Compound, Space group, Case, Functional, Remark, net magnetic moment of the defect with charge 0 [Bohr magnetons]
monoclinic hafnium oxide, P21/c, Al-Sc pair (Al(Hf)–Sc(Hf)), HSE, the host may rearrange around Al_Hf–Sc_Hf(0), 0